compound, space group, system, method, remark, result
surface decomposition of Ta(CH₃)Cl₂* to Ta(CH₃)Cl* + Cl* on the Si termination of TaSi₂(101̄2), -, -, harmonic transition-state theory on optB88-vdW//rev-vdW-DF2, the same calculation in rev-vdW-DF2 missed its lab check on barriers, "log10 of the backward rate constant in s⁻¹ (300 °C, per site at unit coverages) 9.0"
monoclinic HfO₂, P2₁/c, "Al–N complex (Al_Hf–N_O), charge +2, at a 3-fold site of O, C1 symmetry, local vibrational mode: the only one", r2SCAN, "its lab check passed, but had no case like this", harmonic wavenumber 987 cm-1; harmonic wavenumber (¹⁵N in place of ¹⁴N at the defect's N) 968 cm-1; harmonic wavenumber (¹⁸O in place of ¹⁶O at an O 1.43 Å from the defect's N) 971 cm-1
amorphous SiO₂ surface with an OH density of 4.1 nm⁻², -, "reaction O-[C8H11O2Si]* + HfCp(NMe2)3 → O-Hf(C5H5)(NMe2)2* + [C8H11O2Si]NMe2 (HfCp(NMe2)3 = (cyclopentadienyl)tris(dimethylamido)hafnium) at a full inhibitor layer of trimethoxy(phenyl)silane (bound by SiPh(OMe)3 + H* → SiC8H11O2* + CH4O; 2.1 per nm²), less one molecule per cell,, cell footprint 1.45 nm², gas pressure set to 10 Pa", transition-state theory on ωB97M-V//r2SCAN+rVV10, not checked against measurements; an unconfirmed saddle; one patch of a glass that a learned potential made; the reference layer relaxed to a lower form; the slab has a lower form; with estimated vibrations, "log10 of the net rate per site in s⁻¹, ignoring competing reactions (150 °C) -9.2; log10 of the net rate per site in s⁻¹, ignoring competing reactions (250 °C) -8.0; log10 of the net rate per site in s⁻¹, ignoring competing reactions (350 °C) -7.3"
rutile TiO2 with 1 Sc for Ti and 1 P for Ti in 8 formula units, -, "lowest arrangement found, stress-free, space group Cm, the ideal rutile cell's axes a ≤ b", PBEsol, not checked against measurements; undoped rutile TiO2 comes out much too soft; includes local shifts around the defects, mean polar displacement of Ti along a 0.029 Å; mean polar displacement of Ti along b 0.029 Å; mean polar displacement of Ti along c 0.033 Å
diamond cubic Si, Fd3̄m, "C–C complex (C_Si–Cᵢ), Q = 0 e, point symmetry -42m (D2d)", HSE06 at r2SCAN's lattice, the ground state's spin is unsure, "bond length C-C (at the defect, 64-site cell, one k-point) 1.425 Å"
parallel bilayer of GaSe-type AlS on H-MoTe2 sliding from AbA BccB to AbA CaaC stacking, -, "stacking listed bottom to top, anions in uppercase, layers strained to a common in-plane lattice constant", rev-vdW-DF2, not checked against measurements; sensitive to the choice of valence shells, interlayer binding energy (in AbA BccB stacking) 19.03 meV/Å²; sliding barrier (out of AbA BccB stacking) 19.16 meV per unit cell; sliding barrier per area (out of AbA BccB stacking) 1.761 meV/Å²; sliding barrier (out of AbA CaaC stacking) 9.36 meV per unit cell; peak interlayer shear stress (out of AbA BccB stacking) 395 MPa
amorphous In-Ga-Zn oxide (In:Ga:Zn = 4:1:1), -, "O atom (bonded to 3 In; 2.56 Å from the defect) at interstitial H (charge +1; as a hydroxyl; nearest metals In at 2.6 Å, Zn at 2.6 Å, In at 2.7 Å, In at 2.8 Å and Ga at 3.2 Å)", LAK on r2SCAN geometries, "such values missed their lab check; a learned potential made the glass; the sign means little, as η is near 1", quadrupole coupling C_Q of ¹⁷O 5.12 MHz
"loss of one H atom from adsorbed CH₃O to the Rh(211) surface, leaving HCHO* and H*", -, -, optB88-vdW//rev-vdW-DF2, not checked against measurements, reaction energy (each species adsorbed separately) 0.01 eV